DFT results

| compound | symmetry | theory | density of electronic states g(E) within roughly 0.2 eV on either side of the Fermi level [states/eV per atom] |
|---|---|---|---|
| BiAlPAs | #160 | DFT-PBE | 0.281 |